Computed values

When Mg3CrTa3N8 (space group R-3m) is calculated with DFT (r2SCAN), the mean Bader charge on magnesium atoms is 1.73 e, the mean Bader charge on chromium atoms is 1.58 e, the mean Bader charge on tantalum atoms is 2.58 e and the mean Bader charge on nitrogen atoms is -1.82 e.
We ran DFT (r2SCAN) on YSc4S4 (space group C2/m) and found that its Y 4d contribution to N(EF) in states per eV per Y atom is 0.46, its Sc 3d contribution to N(EF) in states per eV per Sc atom is 0.97 and its S 3p contribution to N(EF) in states per eV per S atom is 0.059.
We ran DFT (r2SCAN) on Pd2SbTe2 (space group C2/m) and found that its mean Bader atomic volume of palladium is 19.1 Å3, its mean Bader atomic volume of antimony is 21.1 Å3 and its mean Bader atomic volume of tellurium is 28.3 Å3.
When Sc5Pd4Ga (space group P4/mmm) is calculated with DFT (r2SCAN), the atomic volume is 18.0 Å³ per atom.
We ran r²SCAN+U on Sr3CaMn2FeO10 (space group I4mm) and found that its magnetization is 0.58 T and its electron spin polarisation at εF is 100 %.
When MgAg4Al (space group Amm2) is calculated with DFT (r2SCAN), the abs. cross section per particle volume (small sphere in water, 400–700 nm) is 19 μm²/μm³ and the abs. cross section per particle volume (small sphere in water, 700–1350 nm) is 2.3 μm²/μm³.
When TiTa2B2 (space group P4/mbm) is calculated with DFT (r2SCAN), the N(EF) with SOC is 0.59 per eV per atom and the E_coh (SOC) is 7.14 eV per atom.
We ran DFT (r2SCAN) on Sr5Zn4Ga (space group P4/mmm) and found that its Im ε_inter at ħω = 3 eV is 4.0 and its Im ε_inter at ħω = 5 eV is 4.8.
When BaAg6Sn4 (space group P-6m2) is calculated with DFT (r2SCAN), the principal EFG component Vzz at the Ba site is -2.20 ×10²¹ V/m², the EFG asymmetry parameter η at the Ba site is 0.00, the abs(CQ) for Ba is 12.6 MHz and the Ba NQR frequency ν_NQR (highest line) is 6.29 MHz.
When Nb3VSn2C2 (space group P3m1) is calculated with DFT (r2SCAN), the ρλ product along the least favorable axis is 21.6 ×10⁻¹⁶ Ω m².
We ran hybrid DFT (HSE06) on SrAl2Ge2O8 (space group P-3) and found that its computed energy band gap is 5.73 eV.
We ran DFT (r2SCAN) on Y2FeCuC (space group P4/mmm) and found that its d ln M/d ln V is 1.30 and its B is 98.6 GPa.
When Rb2ZnO2 (space group P21/c) is calculated with DFT (r2SCAN), the shear modulus G is 12.0 GPa, the Young's modulus (Y) is 32.0 GPa, the Poisson ratio is 0.33, the theoretical density is 4.24 g/cm^3, the B is 30.9 GPa and the universal elastic anisotropy (AU) is 0.33.
When HgGaBr (space group P3m1) is calculated with r²SCAN+rVV10, the CIELAB lightness L* is 70, the a* is -2, the CIELAB yellow-blue coordinate b* is -4 and the CIE 1976 a,b chroma is 4.
We ran DFT (r2SCAN) on Y2TaRuSi2 (space group P-4m2) and found that its mean Bader charge on yttrium atoms is 1.47 e, its mean Bader charge on tantalum atoms is 1.04 e, its mean Bader charge on ruthenium atoms is -1.01 e and its mean Bader charge on silicon atoms is -1.49 e.
When Ca3Pa2MgAs6 (space group C2/m) is calculated with r²SCAN+rVV10, the atomic volume is 25.0 Å³ per atom.